DFT results

## interstitial H in amorphous In-Ga-Mg oxide (In:Ga:Mg = 1:1:1), mean over 4 sites with 2 In around the site
HSE06 results
remark: a learned potential made the glass; probably too shallow; leaves out levels buried in the valence band
occupied Kohn-Sham level of H relative to the CBM, charge state -1: -2.29 eV